Relaxed structures from a DFT study of randomly placed Hf atoms on Ir sites in Ir (Fm-3m); 12.0 per 100 lattice sites

They can include metastable forms, forms that only their symmetry keeps from distorting, and reference structures, such as a clean host or a free molecule. Many lattices were held, and may come from another functional. Learned potentials proposed many of the starting structures, and made any amorphous part.

A periodic cell (25 Hf and 183 Ir atoms), relaxed in PBEsol with the lattice free:
208
Lattice="3.8831 -9.7184 9.7052 3.8837 -7.7777 -11.6492 13.586 5.8294 0.0003" pbc="T T T"
Ir 5.782 -7.735 -9.73
Hf 7.831 -5.9 -9.692
Ir 11.64 -5.849 -9.687
Ir 9.681 -3.853 -9.732
Ir 13.588 -3.887 -9.668
Ir 17.398 -3.905 -9.732
Ir 15.474 -1.978 -9.712
Hf 5.803 -9.75 -7.962
Ir 3.829 -7.779 -7.783
Ir 11.648 -7.79 -7.77
Ir 9.75 -5.857 -7.754
Ir 17.448 -5.867 -7.769
Ir 13.622 -1.934 -7.768
Ir 15.507 0.044 -7.8
Ir 9.686 -9.723 -7.743
Ir 7.797 -7.845 -7.733
Ir 5.828 -5.854 -7.748
Ir 13.606 -5.848 -7.739
Hf 11.664 -3.963 -7.733
Ir 7.783 -3.896 -7.709
Ir 15.535 -3.919 -7.735
Ir 11.652 -9.694 -5.866
Ir 7.778 -5.84 -5.878
Ir 5.787 -3.903 -5.869
Ir 17.384 -3.902 -5.854
Ir 13.593 -0.013 -5.864
Hf 5.827 -11.697 -5.75
Ir 9.697 -11.676 -5.817
Ir 7.817 -9.763 -5.808
Hf 5.804 -7.864 -5.85
Ir 9.726 -7.796 -5.842
Ir 13.567 -7.768 -5.818
Ir 17.425 -7.768 -5.814
Ir 3.868 -5.853 -5.821
Ir 11.653 -5.881 -5.802
Ir 15.517 -5.887 -5.829
Hf 1.952 -3.894 -5.83
Ir 9.769 -3.876 -5.82
Ir 13.671 -3.923 -5.827
Ir 11.706 -1.975 -5.819
Ir 7.723 -1.941 -5.796
Ir 15.545 -1.892 -5.828
Ir 7.743 -3.873 -3.952
Ir 7.761 0.001 -3.986
Ir 9.729 -13.586 -3.859
Ir 7.818 -11.686 -3.884
Ir 11.647 -11.62 -3.939
Ir 15.504 -11.589 -3.877
Ir 9.752 -9.706 -3.903
Ir 13.586 -9.721 -3.899
Ir 17.428 -9.674 -3.882
Ir 7.847 -7.769 -3.941
Ir 15.5 -7.768 -3.94
Ir 19.406 -7.777 -3.886
Ir 9.709 -5.859 -3.923
Hf 5.841 -5.833 -3.895
Ir 13.568 -5.841 -3.892
Ir 17.464 -5.846 -3.889
Ir 3.9 -3.862 -3.885
Ir 11.678 -3.891 -3.922
Ir 9.73 -1.999 -3.87
Ir 13.607 -1.968 -3.934
Ir 5.797 -1.932 -3.927
Ir 11.756 -0.025 -3.897
Ir 15.522 -0.024 -3.866
Ir 13.625 1.943 -3.875
Ir 5.772 -9.712 -3.845
Ir 3.856 -7.785 -3.848
Ir 11.658 -7.796 -3.838
Ir 15.523 -3.895 -3.848
Hf 15.55 -13.677 -2.027
Ir 7.766 -13.535 -1.954
Ir 9.791 -11.63 -1.969
Ir 17.405 -11.638 -1.988
Hf 7.772 -9.713 -1.954
Ir 3.816 -5.803 -1.958
Hf 9.743 -4.008 -2.004
Ir 17.487 -3.878 -1.964
Hf 7.655 -1.831 -2.017
Hf 9.813 0.121 -2.036
Ir 11.705 1.95 -1.966
Ir 9.667 -15.499 -1.943
Ir 11.63 -13.632 -1.939
Ir 5.797 -11.679 -1.928
Ir 13.534 -11.619 -1.943
Ir 11.602 -9.706 -1.93
Hf 19.407 -9.734 -1.943
Ir 15.529 -9.642 -1.942
Ir 5.809 -7.751 -1.929
Ir 9.747 -7.78 -1.922
Ir 13.601 -7.818 -1.949
Ir 17.451 -7.767 -1.928
Ir 7.754 -5.905 -1.908
Ir 11.7 -5.834 -1.947
Hf 15.521 -5.84 -1.939
Ir 1.938 -3.909 -1.936
Hf 5.753 -3.912 -1.857
Ir 13.576 -3.918 -1.941
Ir 3.853 -1.956 -1.949
Ir 15.474 -2.016 -1.914
Ir 11.649 -1.928 -1.929
Ir 5.721 -0.014 -1.887
Ir 13.627 0.001 -1.923
Ir 13.638 3.897 -1.935
Ir 5.785 1.941 -0.055
Ir 7.773 -15.588 0.02
Hf 9.649 -13.524 0.03
Ir 7.743 -11.658 0.013
Ir 11.69 -11.64 -0.008
Hf 15.523 -11.512 -0.008
Ir 5.782 -9.723 0.029
Ir 9.685 -9.731 0.008
Ir 13.572 -9.671 0.03
Ir 17.506 -9.675 0.018
Hf 3.869 -7.774 0.014
Ir 7.745 -7.764 0.013
Ir 15.496 -7.793 -0.001
Ir 11.632 -7.746 0.017
Ir 19.455 -7.735 0.01
Ir 5.847 -5.871 0.033
Ir 13.571 -5.863 0.003
Ir 9.721 -5.848 0.045
Ir 17.487 -5.826 0.013
Ir 3.831 -3.907 0.039
Ir 7.8 -3.891 0.026
Ir 11.695 -3.914 0.019
Ir 1.959 -1.961 0.002
Ir 5.85 -1.99 0.019
Ir 13.583 -1.955 0.001
Ir 15.501 -0.054 -0.017
Ir 0.058 0.003 -0.003
Ir 3.868 -0.036 0.013
Ir 7.764 -0.04 0.012
Ir 11.716 0.004 0.026
Ir 13.612 1.956 0.011
Hf 11.602 3.903 0
Ir 15.487 -3.898 0.055
Ir 9.724 1.853 0.083
Hf 9.785 -1.941 0.169
Ir 13.531 -11.692 1.936
Ir 9.718 -11.633 1.929
Ir 7.791 -9.708 1.911
Ir 11.65 -9.708 1.933
Ir 5.809 -7.8 1.95
Ir 13.612 -7.769 1.923
Ir 17.464 -7.758 1.904
Ir 3.873 -5.793 1.94
Ir 15.555 -5.844 1.912
Ir 1.917 -3.925 1.95
Ir 5.822 -3.895 1.934
Ir 3.901 -1.948 1.944
Ir 13.613 0.016 1.948
Ir 7.746 -13.618 1.963
Ir 5.84 -11.609 1.962
Ir 15.543 -9.708 1.999
Ir 9.694 -7.788 1.97
Ir 7.749 -5.832 1.954
Ir 11.611 -5.819 1.973
Ir 9.71 -3.895 1.951
Ir 13.569 -3.902 1.952
Ir 17.458 -3.9 1.959
Ir 7.753 -1.975 1.952
Ir 11.711 -1.931 1.96
Ir 15.511 -1.937 1.96
Ir 5.836 -0.015 1.952
Ir 9.704 0.016 1.976
Ir 11.648 1.898 1.955
Ir 9.709 -9.675 3.84
Ir 11.625 -7.721 3.811
Ir 13.601 -5.8 3.833
Ir 15.515 -3.855 3.803
Ir 7.745 -11.638 3.856
Ir 5.827 -9.733 3.852
Hf 13.61 -9.743 3.89
Ir 7.755 -7.781 3.878
Ir 3.896 -7.734 3.856
Ir 15.559 -7.729 3.898
Ir 5.852 -5.856 3.864
Ir 9.705 -5.841 3.91
Ir 17.456 -5.835 3.879
Ir 3.912 -3.881 3.896
Ir 7.76 -3.908 3.861
Ir 11.646 -3.884 3.87
Ir 9.69 -1.957 3.873
Ir 13.596 -1.922 3.93
Ir 11.641 -0.079 3.904
Ir 15.534 0.005 3.868
Ir 5.811 -11.66 5.837
Ir 7.712 -9.746 5.825
Hf 9.596 -7.859 5.824
Ir 5.874 -7.788 5.803
Ir 13.6 -7.752 5.779
Ir 15.552 -5.883 5.799
Ir 3.953 -5.835 5.795
Ir 7.756 -5.768 5.801
Ir 9.686 -3.888 5.805
Hf 17.453 -3.863 5.808
Hf 13.705 -3.801 5.844
Ir 11.589 -1.979 5.779
Ir 15.552 -1.847 5.824
Hf 11.645 -5.832 5.888
Ir 3.916 -7.727 7.748
Ir 13.639 -5.87 7.743
Ir 9.634 -5.792 7.745
Ir 15.58 -3.872 7.747
Ir 5.804 -9.691 7.784
Ir 11.601 -7.872 7.777
Ir 7.71 -7.741 7.801

A periodic cell (25 Hf and 183 Ir atoms), relaxed in PBEsol with the lattice free:
208
Lattice="3.8851 -7.7709 -11.6429 -11.6635 3.8863 -7.7654 7.7704 11.6519 -3.8781" pbc="T T T"
Ir -1.958 3.894 -21.354
Ir -0.012 5.842 -21.387
Ir -2.006 1.937 -19.454
Ir -3.88 3.891 -19.451
Ir -5.824 -1.901 -19.43
Ir -3.885 0.019 -19.403
Ir -0.024 3.897 -19.413
Ir -1.918 5.785 -19.395
Ir 1.913 5.838 -19.431
Ir 0.004 7.771 -19.395
Hf -0.138 1.939 -17.574
Ir -3.958 -1.912 -17.502
Ir -5.81 0.018 -17.47
Ir -1.987 -0.034 -17.468
Ir 3.894 1.997 -17.468
Ir 1.879 3.8 -17.481
Ir -1.995 3.895 -17.462
Ir 5.815 3.94 -17.462
Ir 0.017 5.817 -17.491
Hf 3.864 5.809 -17.48
Ir -1.946 7.759 -17.504
Ir -0.009 9.721 -17.458
Ir -5.847 -3.877 -17.417
Ir -7.767 -1.947 -17.442
Ir -3.872 1.94 -17.437
Ir -3.914 5.862 -17.449
Ir 1.947 7.765 -17.441
Ir 1.919 -1.974 -15.558
Ir -7.74 0.013 -15.554
Ir -0.019 0.03 -15.576
Ir 5.839 1.938 -15.557
Ir 1.933 5.836 -15.569
Ir -1.983 -5.809 -15.546
Ir -3.883 -3.865 -15.527
Ir -0.027 -3.873 -15.485
Ir -5.834 -1.942 -15.526
Ir -2.003 -1.938 -15.543
Ir -3.898 -0.028 -15.508
Ir 3.977 0.044 -15.516
Ir -5.813 1.93 -15.515
Ir -2.012 1.941 -15.546
Ir -3.895 3.888 -15.514
Ir 3.918 3.903 -15.498
Ir 7.77 3.888 -15.548
Hf -0.098 4.023 -15.452
Ir -5.78 5.821 -15.5
Ir -1.993 5.865 -15.531
Ir 5.863 5.859 -15.496
Ir 0.015 7.73 -15.535
Ir -3.889 7.821 -15.501
Ir 3.901 7.829 -15.536
Ir -1.918 9.672 -15.525
Ir 1.933 9.702 -15.538
Hf 2.044 1.96 -15.354
Ir -0.038 -5.831 -13.574
Ir -1.949 -3.885 -13.603
Ir 1.928 -3.95 -13.594
Ir -3.895 -1.968 -13.613
Hf -0.001 -1.921 -13.599
Hf 3.872 -1.948 -13.592
Ir -9.626 0.002 -13.583
Ir -5.841 -0.009 -13.604
Ir -1.997 0.014 -13.576
Ir 1.955 -0.041 -13.589
Ir -7.766 1.931 -13.593
Ir -3.96 1.947 -13.585
Ir -0.086 1.899 -13.643
Ir 4.022 1.907 -13.558
Ir 7.759 1.941 -13.581
Ir -2.024 3.848 -13.553
Ir -5.819 3.892 -13.587
Ir 5.876 3.857 -13.597
Ir 1.969 3.994 -13.602
Ir 3.91 5.807 -13.65
Ir -3.913 5.871 -13.636
Ir 7.769 5.865 -13.589
Ir -5.828 7.798 -13.582
Ir -1.941 7.774 -13.604
Ir 5.807 7.803 -13.616
Ir -3.87 9.689 -13.564
Ir -0.047 9.71 -13.605
Ir 3.835 9.695 -13.571
Ir -1.949 11.667 -13.566
Ir 5.826 -0.034 -13.512
Hf 9.654 3.885 -13.531
Ir -0.07 5.859 -13.514
Hf 1.931 7.753 -13.538
Hf 2.014 1.946 -11.764
Ir 3.887 -3.905 -11.673
Ir -3.911 -0.028 -11.677
Ir -0.032 0.008 -11.668
Ir -5.838 1.907 -11.655
Ir -1.992 1.932 -11.677
Ir -7.713 3.89 -11.681
Ir -3.923 3.887 -11.659
Ir -0.038 3.869 -11.722
Ir 3.911 3.898 -11.657
Ir -5.843 5.831 -11.661
Ir -2.008 5.838 -11.689
Ir 3.931 7.826 -11.666
Ir 1.886 9.771 -11.678
Ir 1.942 -5.776 -11.625
Ir -0.03 -3.865 -11.621
Ir 1.953 -1.969 -11.586
Ir 5.872 -1.954 -11.602
Ir -1.989 -1.933 -11.644
Ir -7.762 -0.045 -11.618
Ir 3.933 -0.005 -11.589
Ir 5.87 1.944 -11.59
Ir -9.683 1.973 -11.649
Ir 7.786 3.845 -11.622
Ir 1.985 5.777 -11.594
Hf 5.768 5.772 -11.631
Ir 9.738 5.829 -11.608
Ir -3.904 7.75 -11.616
Ir -0.088 7.823 -11.612
Hf 7.844 7.834 -11.592
Ir -5.807 9.718 -11.61
Ir -1.966 9.731 -11.633
Ir 0.022 11.63 -11.625
Ir -3.908 11.663 -11.635
Ir -1.924 13.506 -11.605
Ir 1.928 -0.06 -9.759
Hf -0.078 5.787 -9.786
Ir 1.977 -3.888 -9.716
Ir 3.948 -1.963 -9.708
Ir 0 -1.928 -9.704
Ir -1.959 -0.057 -9.701
Ir -5.851 -0.004 -9.739
Ir 5.867 0.002 -9.704
Ir -7.773 1.924 -9.748
Hf -3.881 1.928 -9.692
Hf -0.093 1.901 -9.724
Ir 3.907 1.949 -9.681
Ir 5.82 3.837 -9.659
Ir -9.668 3.852 -9.744
Ir -5.842 3.91 -9.744
Ir -2.009 3.912 -9.74
Ir 1.988 3.872 -9.659
Ir 7.802 5.748 -9.716
Ir -3.921 5.835 -9.745
Ir -7.736 5.852 -9.699
Ir -5.847 7.742 -9.699
Ir -1.995 7.796 -9.681
Hf 2.028 7.821 -9.725
Ir 5.788 7.76 -9.66
Ir -3.908 9.747 -9.688
Ir -0.034 9.682 -9.734
Ir 3.875 9.752 -9.71
Ir -1.918 11.664 -9.679
Ir 1.917 11.652 -9.675
Ir -0.019 13.592 -9.654
Ir 3.897 5.794 -9.645
Hf 7.889 7.714 -7.868
Ir 1.997 -1.969 -7.781
Ir -3.908 -0.067 -7.775
Ir 0.03 0.014 -7.783
Hf 3.889 0.001 -7.769
Ir -5.876 1.879 -7.775
Ir -1.941 1.945 -7.775
Ir 3.862 3.845 -7.762
Hf -11.558 3.869 -7.845
Hf -7.804 3.87 -7.76
Ir -3.924 3.916 -7.775
Ir -2.037 5.787 -7.803
Ir 5.833 5.806 -7.755
Ir -3.907 7.777 -7.789
Ir 0.046 7.761 -7.792
Ir -1.938 9.689 -7.764
Ir 1.967 9.734 -7.757
Hf 5.764 9.833 -7.806
Ir -0.011 11.592 -7.764
Ir -1.959 -1.921 -7.745
Ir 1.965 1.962 -7.733
Ir -5.819 5.833 -7.741
Ir 1.93 5.814 -7.741
Ir 3.914 7.779 -7.712
Ir 3.83 11.684 -7.74
Hf -0.003 3.895 -7.581
Ir -1.889 0.029 -5.869
Hf -1.86 7.652 -5.886
Ir 7.803 9.656 -5.856
Ir 0.047 -1.897 -5.807
Ir 1.939 -0.028 -5.817
Ir -0.013 1.876 -5.826
Hf -3.904 1.96 -5.843
Ir 3.954 1.967 -5.792
Ir 2.008 3.846 -5.762
Ir -5.886 3.897 -5.822
Ir -1.991 3.946 -5.791
Ir -3.959 5.843 -5.8
Ir 0.093 5.84 -5.775
Ir 3.909 5.781 -5.816
Ir 1.966 7.774 -5.841
Ir 3.86 9.712 -5.768
Ir 5.787 11.687 -5.792
Hf 5.771 7.726 -5.696
Ir -1.928 1.923 -3.874
Hf 1.951 1.93 -3.879
Ir -0.027 3.897 -3.936
Ir 1.981 5.789 -3.884
Ir 3.822 7.749 -3.856
Ir 5.814 9.733 -3.862
Ir -0.027 -0.009 -3.815
Ir 3.938 3.927 -3.843
Ir 3.857 5.827 -1.962
Ir 0.013 1.982 -1.917
Ir 1.976 3.88 -1.913

A periodic cell (25 Hf and 183 Ir atoms), relaxed in PBEsol with the lattice free:
208
Lattice="-0.0056 11.6512 -7.7637 -0.0081 -7.7666 -11.644 -15.5504 0.0001 -0.0109" pbc="T T T"
Ir -3.849 3.869 -19.365
Ir -3.864 1.946 -17.459
Ir -11.72 1.986 -17.516
Ir -9.692 3.83 -17.495
Ir -13.69 3.884 -17.489
Ir -1.94 3.871 -17.458
Hf -0.012 1.841 -17.389
Ir -7.731 1.914 -17.435
Ir -5.804 3.915 -17.431
Ir -7.771 3.859 -15.562
Ir -5.83 -1.916 -15.499
Ir -2.003 -1.894 -15.539
Ir -7.745 -0.005 -15.542
Ir -3.894 0.004 -15.528
Ir -0.027 0.001 -15.472
Ir -11.709 0.052 -15.546
Ir -5.803 1.944 -15.541
Ir -13.619 1.956 -15.451
Ir -9.788 1.965 -15.519
Ir -1.963 1.954 -15.482
Ir -11.701 3.817 -15.468
Ir -3.884 3.868 -15.519
Ir -0.021 3.901 -15.521
Ir -13.664 5.823 -15.53
Ir -9.713 5.758 -15.504
Ir -5.831 5.844 -15.5
Ir -1.971 5.788 -15.511
Ir -1.964 -3.849 -13.667
Hf -11.663 -1.806 -13.693
Ir -5.822 -3.859 -13.613
Ir -13.657 -3.778 -13.59
Ir -9.68 -3.835 -13.607
Ir -15.538 -1.935 -13.585
Ir -7.782 -1.932 -13.612
Ir -3.882 -1.917 -13.593
Ir -13.669 0.03 -13.577
Ir -9.697 0.028 -13.611
Ir -5.79 0.007 -13.58
Ir -1.964 0.031 -13.591
Ir -11.678 1.875 -13.558
Ir -3.876 1.917 -13.584
Hf -7.775 1.996 -13.569
Ir -0.054 1.977 -13.576
Ir -13.632 3.873 -13.583
Ir -9.807 3.901 -13.56
Ir -5.747 3.865 -13.589
Ir -1.962 3.883 -13.583
Ir -11.735 5.817 -13.631
Hf -7.717 5.77 -13.589
Ir -3.843 5.812 -13.59
Ir -5.768 7.757 -13.583
Ir -1.972 7.752 -13.604
Ir -0.035 5.828 -13.546
Hf -13.708 -5.811 -11.784
Ir -9.737 -5.842 -11.651
Ir -3.933 -3.87 -11.705
Hf -11.56 -3.797 -11.668
Ir -5.833 -1.901 -11.669
Ir -7.734 0.005 -11.694
Ir -0.029 0.009 -11.661
Ir -13.63 1.923 -11.653
Ir -1.927 1.932 -11.654
Ir -11.7 3.857 -11.661
Ir -3.902 3.864 -11.655
Ir -13.652 5.788 -11.653
Ir -5.792 5.801 -11.678
Ir -1.969 5.826 -11.658
Ir -11.752 7.738 -11.67
Ir -15.553 7.763 -11.719
Ir -5.803 -5.879 -11.632
Hf -2.002 -5.698 -11.645
Hf -7.794 -3.865 -11.589
Ir -15.517 -3.827 -11.639
Hf -1.952 -1.977 -11.636
Ir -13.63 -1.891 -11.636
Ir -9.717 -1.825 -11.61
Ir -11.72 0.033 -11.601
Ir -3.88 0.041 -11.635
Ir -9.793 1.972 -11.647
Ir -5.771 1.957 -11.637
Ir -7.745 3.92 -11.616
Ir -0.011 3.878 -11.628
Hf -9.809 5.883 -11.582
Ir -3.877 7.706 -11.623
Ir -7.703 7.766 -11.605
Hf -7.838 1.93 -9.787
Ir -5.808 7.716 -9.753
Ir -13.655 7.775 -9.767
Ir -7.793 -5.891 -9.749
Ir -15.539 -5.835 -9.653
Ir -3.891 -5.808 -9.705
Ir -13.615 -3.891 -9.707
Ir -5.729 -3.881 -9.715
Ir -9.806 -3.837 -9.674
Ir -3.868 -1.954 -9.721
Ir -11.726 -1.941 -9.726
Ir -0.016 -1.917 -9.651
Ir -7.756 -1.846 -9.669
Ir -13.633 0.011 -9.69
Ir -9.764 0.001 -9.703
Ir -5.809 -0.022 -9.719
Ir -1.943 0.013 -9.684
Ir -3.853 1.948 -9.693
Ir -0.021 1.924 -9.714
Ir -11.695 1.973 -9.655
Ir -13.63 3.884 -9.724
Ir -9.759 3.858 -9.701
Ir -5.811 3.911 -9.707
Ir -1.963 3.879 -9.736
Ir -11.717 5.833 -9.719
Ir -7.755 5.8 -9.67
Ir -3.843 5.82 -9.679
Ir -0.014 5.807 -9.746
Ir -1.96 7.74 -9.705
Ir -0.033 9.598 -9.73
Ir -11.679 9.672 -9.725
Ir -7.795 9.686 -9.696
Ir -3.874 9.68 -9.74
Hf -11.627 -5.928 -9.574
Ir -1.943 -3.878 -9.638
Ir -9.695 7.731 -9.608
Hf -7.777 -3.912 -8.015
Hf -0.07 11.535 -7.902
Ir -0.033 -3.897 -7.774
Ir -13.629 -1.942 -7.774
Ir -9.791 -1.935 -7.779
Ir -5.824 -1.925 -7.754
Ir -1.926 -1.928 -7.751
Ir -11.659 0.031 -7.774
Ir -7.763 0.038 -7.751
Ir -3.88 -0.037 -7.816
Ir -13.635 1.949 -7.784
Ir -2.002 1.944 -7.763
Hf -0.09 3.829 -7.769
Ir -11.671 3.871 -7.767
Ir -7.781 3.933 -7.785
Ir -3.851 3.911 -7.763
Ir -9.789 5.809 -7.779
Ir -5.804 5.82 -7.753
Ir -1.92 5.843 -7.773
Hf -13.553 5.9 -7.757
Ir -7.77 7.699 -7.772
Ir -3.911 7.741 -7.767
Ir -0.062 7.728 -7.775
Ir -11.647 7.787 -7.799
Ir -9.659 9.729 -7.757
Hf -5.816 9.694 -7.771
Ir -2.023 9.709 -7.77
Ir -11.709 11.612 -7.756
Ir -7.743 11.62 -7.813
Ir -11.697 -3.852 -7.748
Ir -3.87 -3.885 -7.745
Ir -0.016 0.021 -7.747
Ir -9.679 1.925 -7.75
Hf -5.759 1.955 -7.703
Ir -13.631 9.682 -7.741
Ir -13.621 -3.887 -5.851
Ir -9.802 -3.907 -5.914
Hf -7.715 -2.013 -5.91
Ir -0.018 -1.97 -5.857
Ir -11.687 -1.912 -5.853
Ir -13.63 0.007 -5.86
Ir -1.979 -0.004 -5.851
Ir -11.721 1.934 -5.885
Ir -9.723 3.927 -5.862
Ir -3.872 -1.941 -5.838
Ir -9.712 -0.011 -5.84
Ir -5.737 -0.032 -5.799
Ir -0.031 1.933 -5.806
Ir -7.798 1.95 -5.828
Ir -3.86 1.967 -5.797
Ir -13.625 3.899 -5.827
Ir -5.803 3.893 -5.821
Ir -1.972 3.89 -5.786
Ir -11.639 5.792 -5.77
Ir -7.724 5.816 -5.844
Ir -3.925 5.826 -5.832
Ir -0.044 5.852 -5.847
Ir -13.562 7.778 -5.795
Hf -9.72 7.787 -5.823
Ir -5.823 7.764 -5.805
Ir -1.977 7.753 -5.816
Ir -13.648 5.851 -3.957
Ir -1.956 -1.986 -3.92
Ir -13.657 -1.945 -3.942
Ir -11.689 -0.061 -3.928
Hf -0.066 -0.073 -3.853
Ir -3.901 -0.001 -3.915
Ir -1.953 1.927 -3.896
Hf -9.827 1.993 -3.892
Ir -5.825 1.995 -3.933
Ir -11.662 3.924 -3.914
Ir -7.738 3.895 -3.902
Ir -3.886 3.942 -3.878
Ir -0.039 3.942 -3.93
Ir -9.618 5.808 -3.885
Hf -9.824 -2.055 -3.832
Ir -5.787 -1.96 -3.832
Hf -7.646 0.055 -3.817
Hf -13.523 2.004 -3.838
Ir -13.547 -0.109 -1.964
Ir -2.041 -0.017 -1.971
Ir -3.9 1.96 -1.982
Ir -0.081 1.999 -1.986
Ir -9.714 0.016 -1.913
Ir -5.742 0.025 -1.932
Ir -11.627 1.921 -1.891
Ir -7.722 1.935 -1.938
